Computed values

Compound	System	Method	Remark	Initial-state ΔBE(Zn 1s) vs. the Zn mean in the defect-free film [eV]	Initial-state Zn 1s core-level shift (CLS) from the same atom's binding energy in the pristine structure [eV]
amorphous multicomponent oxide with In, Ga and Zn cations in a mole ratio of 2:1:3	Zn atom (bonded to 5 O; to 6 O without the defect; 2.62 Å from the defect) at an O vacancy (charge 0; the missing O was bonded to 1 In, 1 Ga and 2 Zn; nearest metals Ga at 1.7 Å, In at 1.9 Å, Zn at 2.0 Å, Zn at 2.6 Å and Ga at 2.8 Å)	r2SCAN	not checked against measurements; a learned potential made the glass; it may ionize in a larger cell; with the core hole its sign may differ	-0.31	0.16
amorphous Ga-Zn oxide (Ga:Zn = 1:5)	Zn atom (bonded to 3 O; to 4 O without the defect; 1.89 Å from the defect) at an O vacancy (charge +2; the missing O was bonded to 4 Zn; nearest metals Zn at 1.9 Å, Zn at 2.4 Å, Zn at 2.7 Å, Zn at 2.8 Å and Ga at 3.1 Å)	r2SCAN	not checked against measurements; a learned potential made the glass; includes a lasting rearrangement of the glass; without the cell's charged background, about 0.2 eV higher per unit of positive charge; with the core hole its sign may differ	1.39	0.79
amorphous In-Zn oxide (In:Zn = 1:3)	Zn atom (bonded to 4 O; 3.77 Å from the defect) at an O vacancy (charge 0; the missing O was bonded to 2 In and 1 Zn; nearest metals Zn at 1.6 Å, In at 1.9 Å, In at 2.3 Å, Zn at 2.7 Å and Zn at 3.1 Å)	r2SCAN	not checked against measurements; a learned potential made the glass; it may ionize in a larger cell; with the core hole its sign may differ	-0.15	0.10
amorphous In-Ga-Zn oxide (In:Ga:Zn = 4:2:3)	Zn atom (bonded to 5 O; 3.43 Å from the defect) at an O vacancy (charge +2; the missing O was bonded to 2 In, 1 Ga and 1 Zn; nearest metals Ga at 2.0 Å, In at 2.1 Å, In at 2.5 Å, Zn at 2.6 Å and Zn at 3.2 Å)	r2SCAN	not checked against measurements; a learned potential made the glass; without the cell's charged background, about 0.2 eV higher per unit of positive charge; with the core hole its sign may differ	-0.03	0.10
amorphous Ga-Zn oxide (Ga:Zn = 1:2)	Zn atom (bonded to 5 O; 3.98 Å from the defect) at an O vacancy holding one H (charge +1; as H on metal; the missing O was bonded to 4 Zn; nearest metals Zn at 1.8 Å, Zn at 2.0 Å, Zn at 2.5 Å, Zn at 3.0 Å and Ga at 3.0 Å)	r2SCAN	not checked against measurements; a learned potential made the glass; without the cell's charged background, about 0.2 eV higher per unit of positive charge; with the core hole its sign may differ	0.38	-0.04
amorphous multicomponent oxide with In, Ga and Zn cations in a mole ratio of 5:1:6	Zn atom (bonded to 4 O; 3.80 Å from the defect) at interstitial H (charge -1; as H on metal; nearest metals Zn at 1.6 Å, In at 2.0 Å, Zn at 3.0 Å, Ga at 3.1 Å and Zn at 3.2 Å)	r2SCAN	not checked against measurements; a learned potential made the glass; usually not the lowest form at this charge; without the cell's charged background, about 0.2 eV higher per unit of positive charge; with the core hole its sign may differ	-0.15	-0.34
amorphous multicomponent oxide with In, Ga and Zn cations in a mole ratio of 1:1:2	Zn atom (bonded to 4 O; to 5 O without the defect; 2.42 Å from the defect) at an O vacancy (charge +2; the missing O was bonded to 1 In, 1 Ga and 2 Zn; nearest metals Zn at 2.4 Å, In at 2.5 Å, Zn at 2.7 Å, Zn at 2.9 Å and Ga at 3.0 Å)	r2SCAN	not checked against measurements; a learned potential made the glass; includes a lasting rearrangement of the glass; without the cell's charged background, about 0.2 eV higher per unit of positive charge; with the core hole its sign may differ	0.45	0.64
amorphous multicomponent oxide with In, Ga and Zn cations in a mole ratio of 1:3:6	Zn atom (bonded to 4 O; 2.35 Å from the defect) at interstitial H (charge -1; as a hydroxyl; nearest metals Zn at 2.4 Å, Zn at 2.4 Å, Zn at 2.6 Å, Zn at 2.7 Å and In at 2.7 Å)	r2SCAN	not checked against measurements; a learned potential made the glass; it may ionize in a larger cell; metals trap two of the electrons, and in HSE06 such forms are almost never as stable as charge +1; without the cell's charged background, about 0.2 eV higher per unit of positive charge; with the core hole its sign may differ	-0.34	0.03
amorphous multicomponent oxide with In, Ga and Zn cations in a mole ratio of 3:1:1	Zn atom (bonded to 4 O; 3.85 Å from the defect) at interstitial H (charge -1; as H on metal; nearest metals In at 1.9 Å, In at 2.1 Å, In at 2.9 Å, In at 3.2 Å and In at 3.7 Å)	r2SCAN	not checked against measurements; a learned potential made the glass; usually not the lowest form at this charge; includes a lasting rearrangement of the glass; without the cell's charged background, about 0.2 eV higher per unit of positive charge; with the core hole its sign may differ	-0.39	-0.12
amorphous InGaZnO4	Zn atom (bonded to 4 O; to 5 O without the defect; 2.50 Å from the defect) at an O vacancy holding one H (charge -1; as H on metal; the missing O was bonded to 2 Ga and 1 Zn; nearest metals Ga at 1.9 Å, Zn at 2.5 Å, Ga at 2.9 Å, Ga at 3.1 Å and In at 3.6 Å)	r2SCAN	not checked against measurements; a learned potential made the glass; metals trap two of the electrons, and in HSE06 such forms are almost never as stable as charge +1; includes a lasting rearrangement of the glass; without the cell's charged background, about 0.2 eV higher per unit of positive charge; with the core hole its sign may differ	-0.04	0.00
amorphous In-Ga-Zn oxide (In:Ga:Zn = 1:1:4)	Zn atom (bonded to 4 O; 3.62 Å from the defect) at an O vacancy holding two H (charge 0; as two H on metals; the missing O was bonded to 1 Ga and 2 Zn; nearest metals Zn at 1.8 Å, Zn at 1.9 Å, Ga at 2.4 Å, Zn at 3.3 Å and Ga at 3.3 Å)	r2SCAN	not checked against measurements; a learned potential made the glass; with the core hole its sign may differ	-0.08	0.11
amorphous multicomponent oxide with In, Ga and Zn cations in a mole ratio of 5:1:3	Zn atom (neighbours O at 1.92, 1.99, 2.07 and 2.21 Å; H at 1.68 Å; nearest metal Zn at 2.77 Å; 1.68 Å from the defect) at interstitial H (charge -1; as H on metal; nearest metals Zn at 1.7 Å, In at 1.7 Å, Zn at 2.5 Å, In at 3.1 Å and In at 3.3 Å)	r2SCAN	not checked against measurements; a learned potential made the glass; usually not the lowest form at this charge; without the cell's charged background, about 0.2 eV higher per unit of positive charge; with the core hole its sign may differ	0.02	-0.14